According to r²SCAN, Ni3Rh2Ir2 (#12) has an elastic constant (C44) of 179 GPa, an elastic constant (C55) of 117 GPa, an elastic constant (C66) of 164 GPa, an elastic constant (C15) of -22.7 GPa, an elastic constant (C25) of -10.6 GPa and an elastic constant (C35) of 39.9 GPa. According to r²SCAN, La7Y (Fm-3m) has an elastic constant (C11) of 35.9 GPa, an elastic constant (C12) of 19.6 GPa and an elastic constant (C44) of 17.1 GPa. At the r²SCAN level, V2MnB2 (Immm) shows an elastic constant (C44) of 168 GPa, an elastic constant (C55) of 215 GPa and an elastic constant (C66) of 252 GPa. According to r²SCAN, Cu5ZnO8 (#216) has an elastic constant (C11) of 259 GPa, an elastic constant (C12) of 151 GPa and an elastic constant (C44) of 78.4 GPa. According to r²SCAN+rVV10, AuGe2Te2 (C2/c) has an elastic constant (C44) of 17.4 GPa, an elastic constant (C55) of 15.3 GPa, an elastic constant (C66) of 23.6 GPa, an elastic constant (C15) of 9.1 GPa, an elastic constant (C25) of 11.9 GPa and an elastic constant (C35) of 5.5 GPa. According to r²SCAN+rVV10, La6Sb5S (C2/m) has an elastic constant (C44) of 50.4 GPa, an elastic constant (C55) of 50.8 GPa, an elastic constant (C66) of 36.2 GPa, an elastic constant (C15) of -19.9 GPa, an elastic constant (C25) of 19.8 GPa and an elastic constant (C35) of 0.2 GPa. At the r²SCAN level, YbBi2O4Cl (P4/mmm) shows an elastic constant (C11) of 182 GPa, an elastic constant (C12) of 99.1 GPa, an elastic constant (C13) of 32.3 GPa, an elastic constant (C33) of 91.9 GPa, an elastic constant (C44) of 25.3 GPa and an elastic constant (C66) of 94.0 GPa. At the r²SCAN level, AgZnIn (#129) (remark: elastically unstable) shows an elastic constant (C11) of 76.2 GPa, an elastic constant (C12) of 78.8 GPa, an elastic constant (C13) of 61.7 GPa, an elastic constant (C33) of 88.4 GPa, an elastic constant (C44) of 47.3 GPa and an elastic constant (C66) of 47.3 GPa.